DFT results

We ran DFT-PBE on GeSiCSn (P3m1, #156) (uniaxial strain ∥ [11-20]: -2.4%) and found that its electronic DOS in a window of about ±0.2 eV centered on the Fermi energy is 0.080 states/eV per atom, its strain energy is 5.729 meV per atom and its tension-positive uniaxial stress is -3.914 GPa.
When ordered W0.5Mo0.5Co3 (P-6m2, #187) (ε_biax = +1.6% in the (11-20) plane) is calculated with DFT-PBEsol, the electronic DOS in a window of about ±0.2 eV centered on the Fermi energy is 0.865 states/eV per atom, the DOS spin polarization near EF is -4.13 % and the largest on-site spin moment is 0.327 μB.
When the sodium niobium osmium oxide Na2NbOsO6 (R-3, #148) is calculated with DFT-PBE, the electronic DOS in a window of about ±0.2 eV centered on the Fermi energy is 0.407 states/eV per atom.
When lanthanum monoselenide (Fm-3m, #225) (in the unit cell of LaS) is calculated with DFT (LDA), the electronic DOS in a window of about ±0.2 eV centered on the Fermi energy is 0.449 states/eV per atom, the mean carrier speed at the Fermi energy is 9.111 10⁵ m/s, the polycrystalline shear modulus in the Voigt-Reuss-Hill approximation is 40.39 GPa, the E_VRH is 109.8 GPa, the C11 is 327.8 GPa and the C12 is 31.00 GPa.
When RuTiCN (P63mc) is calculated with AM05, the electronic DOS in a window of about ±0.2 eV centered on the Fermi energy is 0.462 states/eV per atom.
When intermetallic Fe6PtPd (P4/mmm, #123) (strained +2.4% in shear between [100] and [001]) is calculated with DFT-PBEsol, the electronic DOS in a window of about ±0.2 eV centered on the Fermi energy is 1.134 states/eV per atom, the DOS spin polarization near EF is -52.06 %, the largest on-site spin moment is 2.670 μB, the strain energy is 1.917 meV per atom and the shear stress is 2.099 GPa.
When the titanium tantalum aluminum carbide TiTaAlC (P-3m1, #164) (ε_biax = +3% in the (0001) plane) is calculated with rev-vdW-DF2, the electronic DOS in a window of about ±0.2 eV centered on the Fermi energy is 0.311 states/eV per atom.
We ran DFT-PBE on GePb2C2 (R3m, #160) (at p = 1.5 GPa) and found that its electronic DOS in a window of about ±0.2 eV centered on the Fermi energy is 0.338 states/eV per atom.
We ran DFT-PBEsol on zinc phosphide (Pn-3m, #224) and found that its electronic DOS in a window of about ±0.2 eV centered on the Fermi energy is 0.135 states/eV per atom.
When intermetallic Rh4Ti3Al (Im-3m, #229) is calculated with DFT (LDA), the electronic DOS in a window of about ±0.2 eV centered on the Fermi energy is 1.212 states/eV per atom.
We ran PBEsol+SOC on rock salt zinc telluride and found that its electronic DOS in a window of about ±0.2 eV centered on the Fermi energy is 0.522 states/eV per atom and its mean carrier speed at the Fermi energy is 6.063 10⁵ m/s.
When intermetallic Mn6SnBi (P-6m2, #187) (ε_biax = -3% in the (11-20) plane) is calculated with DFT-PBE (remark: doubtful), the electronic DOS in a window of about ±0.2 eV centered on the Fermi energy is 0.806 states/eV per atom and the DOS spin polarization near EF is 10.81 %.
We ran DFT (r2SCAN) on the chromium zirconium nitride CrZr2N3 (I4/mmm, #139) and found that its electronic DOS in a window of about ±0.2 eV centered on the Fermi energy is 0.262 states/eV per atom, its DOS spin polarization near EF is 2.94 % and its largest on-site spin moment is 3.164 μB.
We ran DFT-PBE on LiNi2Sn (Fm-3m) (-1% biaxial strain in the (110) plane) and found that its electronic DOS in a window of about ±0.2 eV centered on the Fermi energy is 0.620 states/eV per atom, its mean carrier speed at the Fermi energy is 5.292 10⁵ m/s, its strain energy is 1.710 meV per atom and its average in-plane stress (tensile positive) is -2.011 GPa.
When Na6CS (Pmmm, #47) is calculated with DFT-PBEsol, the electronic DOS in a window of about ±0.2 eV centered on the Fermi energy is 0.304 states/eV per atom.
When the platinum zinc silicide Pt5ZnSi (P4/mmm, #123) is calculated with DFT-PBEsol (remark: doubtful), the electronic DOS in a window of about ±0.2 eV centered on the Fermi energy is 0.612 states/eV per atom.